Computed values

Al$_3$La$_5$Ni$_2$ (space group Cmcm, No. 63) (element: Al) was studied in DFT-r2SCAN, where its average screening-induced shift of the aluminum 2p3/2 level equals -0.10 eV. Within DFT-r2SCAN, Al$_3$Cr (space group I4/mmm, No. 139) is found to have an average screening-induced shift of the aluminum 2p3/2 level of 0.22 eV.